DFT results

Formula & Symmetry & System & Method & Remark & Result \\
\hline
α-quartz SiO$_{2}$ & P3$_{2}$21, trigonal & point defect $\mathrm{Pt_{Si}}$, charge 0, spin 1, about C2 symmetry, nucleus: O with 1 Si at 1.63 Å and 1 Pt at 1.89 Å, 1.89 Å from the atom with the most spin, mean of 2 alike & HSE06 & - & isotropic ¹⁷O hyperfine coupling a -8.89 MHz; axial ¹⁷O hyperfine coupling b (A∥ = a + 2b) -18.8 MHz; quadrupole coupling eQVzz/h of ¹⁷O -6.35 MHz; field-gradient asymmetry η 0.78; net spin on the atom (in its Voronoi cell) 0.224 electrons; net s spin on the atom (in its PAW sphere) 0.004 electrons \\
baddeleyite-type HfO$_{2}$ & - & point defect $\mathrm{S_{O}}$, charge +1, spin 1/2, on the O site with 3 Hf at a mean 2.08 Å, about C1 symmetry, nucleus: O with 4 Hf at 2.16 to 2.28 Å, 2.82 Å from the atom with the most spin & DD-PBE0 on HSE06 geometries & this charge is never the stable one & isotropic ¹⁷O hyperfine coupling a -17.9 MHz; axial ¹⁷O hyperfine coupling b (A∥ = a + 2b) -7.90 MHz; quadrupole coupling eQVzz/h of ¹⁷O -0.62 MHz; net spin on the atom (in its Voronoi cell) 0.052 electrons \\